- AcFePb2O6 (R3), Bi substituting for Pb (site 2 of 2), 1 in 6: N12 (remark: doubtful: the moment doesn't fit the electron count, so bands are partly filled on this k-mesh) net μ_spin per cell 4.876 μB, largest atomic spin magnetic moment 3.783 μB
- Hf3GaN (Cmcm), (110) surface plane, t_film = 6.4 Å: r2SCAN workfunction 3.56 eV
- Ir2CoNiAl4 (P4/mmm), Au substituting for Ni, 1 in 4: r2SCAN ΔE_sub 0.96 eV
- HP-clinoenstatite MgSiO3, C-on-O substitution (C_O) (4-fold site), 8.33% C doping: PBEsol+SOC net μ_spin per cell 2 μB, largest atomic spin magnetic moment 0.778 μB, magnitude of the largest atomic orbital magnetic moment 0.000 μB
- Co2Ni3Cu (P-3m1): PBEsol B0 223 GPa
- Ba2Zn2AsSbF2 (P4mm), Au-on-Zn substitution (Au_Zn), 1 of 8 replaced: HSE06 calculated largest spacing between adjacent energy levels near the Fermi level 0.373 eV, calculated occupied-unoccupied gap 0.000 eV
- TiMoGe4 (F222), (110) surface plane, t_film = 6.4 Å: HSEsol (remark: doubtful) electronic DOS in a window of about ±0.2 eV centered on the Fermi energy 0.340 states/eV per atom
- Na3HgF6 (R3), neutral Na vacancy (V_Na) (site 2 of 3), 30-atom supercell, elemental reference states: r2SCAN-L (remark: doubtful: it includes the strain energy of another functional's geometry) E_f 6.30 eV
- La4Ge2As (I-42d), Ga-on-Ge substitution (Ga_Ge), 1 of 8 replaced: r2SCAN unit-cell parameter a 9.357 Å, unit-cell edge length c 9.321 Å, average distance from the impurity site to the 8 nearest atoms 3.252 Å, volumetric strain based on volume per atom 0.259 %
- MgZn2WO6 (R3), Al-on-Zn substitution (Al_Zn) (3-fold site), 1 of 8 replaced: HSE06 (remark: doubtful: it includes the strain energy of another functional's geometry) ΔE_sub -2.35 eV
- RbCaF3 (P4/mbm): r2SCAN+D3(BJ)-ATM (remark: doubtful) reciprocal of the direction-averaged inverse hole effective mass 4.198 m0
- NiV2Se6 (C2/m): r2SCAN+rVV10 electronic DOS in a window of about ±0.2 eV centered on the Fermi energy 0.289 states/eV per atom
- InGa4As5 (Cm), (010) surface, 4.1 Å film: r2SCAN+D3(BJ) E_vac − E_VBM 5.44 eV
- Pb5S2Se2Te (Cm), Sn-on-Pb substitution (Sn_Pb) (next to 3 S and 3 Se), 1 of 15 replaced: vdW-DF2 (remark: doubtful: it includes the strain energy of another functional's geometry) ΔE_sub 0.36 eV
- zincblende InSb (F-43m), Ta-on-In substitution (Ta_In), 1 of 16 replaced: MACE-MPA-0 (machine-learned potential) ΔE_sub 2.35 eV
- NbOBrI2 (C2/m), neutral Br vacancy (V_Br), 30-atom host supercell: rVV10 calculated largest spacing between adjacent energy levels near the Fermi level 0.441 eV, calculated occupied-unoccupied gap 0.201 eV